Simulation summary

HSE06-D3(BJ)//r2SCAN+rVV10 run on Si(110) with a single hydrogen atom chemisorbed on each first-layer silicon atom, etch step (*Si)SiH3 + *Si-H → *Si-*Si + SiH4(g) (SiH4 leaving, with a neighbour's H; once the site has reacted with 2 H2), simulation cell of 1.25 nm² (remark: r2SCAN+rVV10 missed its lab check on desorption; may include the relief of strain in an etched pit) finished: ΔEr (final state: separated products) = 0.43 eV, energy required to desorb the volatile reaction product = 0.32 eV
rev-vdW-DF2//r2SCAN+rVV10 run on clean Ge(001)-2×1, reaction In(CH3)3(g) → In(CH3)2* + CH3* (dissociative adsorption; the two halves go to the two atoms of one dimer) at whichever two nearby dimer atoms give the lowest path (bare Ge and bare Ge), 2.56 nm² cell (remark: not checked against measurements) finished: ΔE_rxn from the separated reactants to the product = -2.02 eV, product energy referenced to the separated reactants, at the energetically preferred site found = -2.05 eV
RPBE//r2SCAN+rVV10 run on α-cristobalite SiO2(101) with a surface NH2 density of 4.9 nm⁻², etch step (*O)SiF3 + HF(g) + HF(g) → *OH + HF(g) + SiF4(g) (HF breaking the last Si-O back bond, with a second HF as the proton's relay; once the site has reacted with 2 HF), simulation cell of 1.63 nm² (remark: not checked against measurements; the surface is metastable, as it has a lower form) finished: relative energy of the separated products (separated reactants = 0) = -0.31 eV, energy of the separated products relative to the separated reactants for the best site found = -0.45 eV, reaction energy ΔEr (free reactants to adsorbed products, desorption excluded) = -0.54 eV
RPBE//rev-vdW-DF2 run on Ni(CH3N(CH2)CH2CH2N(CH3)CH3)Cl2* → NiCl2* + CH3N(CH2)CH2CH2N(CH3)CH3* on the Al-terminated Ni2Al3(10-11) surface (remark: this method puts whole depositions too far uphill) finished: reaction energy at infinite separation of the adsorbed species = -0.65 eV
RPBE//r2SCAN+rVV10 run on clean Ta(110), reaction NH2* → NH* + H* (ligand's decomposition on a metal; following NH3 → NH2* + H), A = 1.23 nm² per surface cell (remark: not checked against measurements) finished: E_rxn = -1.52 eV, E_rxn to the product, at the best site located = -1.68 eV
optB88-vdW//rev-vdW-DF2 run on surface reaction CH2C(O)CHCHCHC_ads → CH2C(O)CCHCHC_ads + H_ads on single-crystal Pt(111) (remark: not checked against measurements) finished: reaction energy at infinite separation of the adsorbed species = 0.22 eV
r2SCAN+rVV10//rev-vdW-DF2 run on the reaction HCHO* → HCO* + H* on Ru(0001) precovered with 0.6 cymene per nm², 1.59 nm² cell, cymene: p-cymene (remark: not checked against measurements; an adsorbed state may be short-lived) finished: reaction energy at infinite separation of the adsorbed species = -0.31 eV
HSE06-D3(BJ)//r2SCAN+rVV10 run on GaF3(01-12) at its fivefold site, ligand transfer F* + AlCl(CH3)2 → Cl* + AlF(CH3)2, which hands Cl to a top Ga atom (originally bonded to 5 F), 2.01 nm² cell (remark: not checked against measurements; the ligand ends on another atom) finished: energy of the separated products relative to the most strongly bound state found = 2.48 eV
RPBE//rev-vdW-DF2 run on the reaction cyclo[C(CHCH2)CHCHCHCH]* → cyclo[C(CHCH)CHCHCHCH]* + H* on Ni/Si-terminated NiSi(010) (axes b < a < c) (remark: not checked against measurements) finished: reaction energy at infinite separation of the adsorbed species = 0.68 eV
RPBE//rev-vdW-DF2 run on surface reaction CH3CHCHC_ads → CH3CCHC_ads + H_ads on single-crystal Ir(100) (remark: not checked against measurements) finished: reaction energy at infinite separation of the adsorbed species = -0.05 eV
optB88-vdW//rev-vdW-DF2 run on SiH2I2* → SiH2I* + I* on the Ni-terminated δ-Ni2Si(100) surface (b < a < c setting) with 5.7 Cl/nm² preadsorbed, in-plane cell area 1.05 nm² (remark: not checked against measurements; an adsorbed state may be short-lived; it may split as it lands) finished: reaction energy at infinite separation of the adsorbed species = -1.17 eV
rev-vdW-DF2 run on reaction SiH3Cl* → SiH2Cl* + H* on Co/Si-terminated CoSi(100) precovered with 1.9 (EtCp) per nm², in-plane cell area 1.56 nm² (remark: not checked against measurements; it may split as it lands) finished: reaction energy at infinite separation of the adsorbed species = -0.01 eV
r2SCAN+rVV10//rev-vdW-DF2 run on the reaction CO2* → CO* + O* on Al/Co-terminated CoAl(110) precovered with 6.6 CO per nm², 0.91 nm² cell (remark: not checked against measurements; the layer rearranges into a higher form than its reference, and a lower one may exist; the energy of spin polarization is rev-vdW-DF2's; the slab's lower magnetic state isn't used) finished: reaction energy at infinite separation of the adsorbed species = -1.57 eV
rev-vdW-DF2 on r2SCAN+rVV10 geometries run on amorphous-phase InGaZnO4, reaction In-O + HBr → In-Br + H-O of one molecule with one In-O bond, lowest-lying among such bonds considered (remark: the same calculation in r2SCAN+rVV10 missed its lab check on reaction energies; a learned potential made the glass; the search is unsure in glasses with a metal; includes a lasting rearrangement of the glass) finished: overall reaction energy from the free gas molecule and guest-free glass to the product (negative if downhill) = 0.08 eV
ωB97M-V//r2SCAN+rVV10 run on (010)-oriented β-Ga2O3 with a hydroxylated surface, 5.8 terminal and 5.8 bridge-bonded OH per nm², reaction O-H* + Ga(NMe2)3 → O-Ga(NMe2)2* + HNMe2 (first ligand exchange), A = 1.37 nm² per surface cell (remark: not checked against measurements; other bonds change too) finished: E(adsorbed products) − E(separated reactants), before desorption = -1.91 eV
RPBE//rev-vdW-DF2 run on the reaction SiICH3* → SiCH3* + I* on Si-terminated HfSi(210) (axes b < c < a) (remark: not checked against measurements) finished: reaction energy at infinite separation of the adsorbed species = 0.16 eV